Simulation summary

Na$_2$LiWO$_3$H$_3$ (R3); HSE06; formation energy -1.23 eV per atom
zincblende beryllium selenide (F$\bar{4}$3m), -1% biaxial strain parallel to (111); WC; volume 16.6 Å³ per atom